DFT results

Zr5Ga2Si (Cmcm) / r²SCAN / atomic volume 20.0 Å^3/atom
LiCuSnF6 (P312) / r²SCAN / atomic volume 11.8 Å^3/atom